PBE predicts that Li2TiO3 in C2/c (-2.4% biaxial strain in the (001) plane) has an electron effective mass m* of 0.99 m₀.
WC predicts that Mg4PI5 in P-62m has an electron effective mass m* of 0.23 m₀.
PBE gives KSn3P3 in Pnma an electron effective mass m* of 0.33 m₀.
r2SCAN gives trigonal Zn₂MgO₃ in P3m1, #156 (at 12 GPa) an electron effective mass m* of 0.26 m₀.